DFT results

r2SCAN on HSE06 geometries predicts that tin replacing zirconium in monoclinic ZrO₂ [P2₁/c] (charge -1, spin 1/2, about C1 symmetry, nucleus: Zr with 7 O at 2.07 to 2.27 Å, 3.52 Å from the atom with the most spin) (remark: this charge is never the stable one) has a C_Q(⁹¹Zr) of -21.0 MHz and an integrated spin magnetization in the atom's Voronoi volume of 0.017 electrons.